DFT results

Formula	Symmetry	Method	Result
Li2Ni3Si4	P-3m1	r2SCAN	solar absorptivity of a planar surface 35 %; plasmonic quality factor −ε_1/ε_2 at 633 nm 1.00; R(633 nm) 68 %; visible light transmittance of a film 10 nm thick 40 %; polarization-dependent reflectance difference (633 nm) 3 points; ratio of the two largest principal plasma energies (smaller/larger) 1
ThSiTe	P4/nmm	r2SCAN+rVV10	solar absorptivity of a planar surface 55 %; plasmonic quality factor −ε_1/ε_2 at 633 nm 0.00; R(633 nm) 35 %